rev-vdW-DF2//r²SCAN+rVV10 predicts that H2S on bare silicon(111), (2×2) with adatoms and rest atoms (coverage 0.65 per nm², reacted: split into SH (on Si) and H (on Si), 1 S-H bond opened) (remark: the same calculation in r2SCAN+rVV10 missed its lab check; other products may be lower) has a ΔE_ads, reactive, from the gas phase (exothermic < 0) of -2.08 eV.